First-principles data

## Ni3C [R-3c]
HISS results
density of states within about 0.4 eV of the Fermi level: 0.324 states/eV per atom

## Ti3TaC [C2/m], phosphorus replacing carbon, on 1 of 6 sublattice sites
PBEsol results
density of states within about 0.4 eV of the Fermi level: 1.056 states/eV per atom

## IrGe4 [P3121], bismuth replacing germanium (site 2 of 3), on 1 of 24 sublattice sites
PBEsol results
density of states within about 0.4 eV of the Fermi level: 0.228 states/eV per atom

## Sn4S5Te3 [Pm], neutral tin vacancy (site 2 of 4), periodic cell with 24 atoms
HSE06+D3(BJ) results
density of states within about 0.4 eV of the Fermi level: 0.083 states/eV per atom

## MnFe2Co3Ni6 [P2/m], neutral iron vacancy, periodic cell with 24 atoms
LDA results
density of states within about 0.4 eV of the Fermi level: 1.353 states/eV per atom
spin polarisation near the Fermi level: -8.83 %
net spin moment of the cell: 26.37 μB
largest spin moment on one atom: 2.579 μB

## TlSe-type InGaSe2 [I4/mcm], Cd substituting for Ga, 1 in 8
r²SCAN results
density of states within about 0.4 eV of the Fermi level: 0.217 states/eV per atom

## Cr6AlP [Pm-3], selenium replacing phosphorus, on 1 of 4 sublattice sites
r2SCAN+SOC results
density of states within about 0.4 eV of the Fermi level: 0.684 states/eV per atom

## Hf6CoIn2 [P-62m]
PBEsol results
density of states within about 0.4 eV of the Fermi level: 1.014 states/eV per atom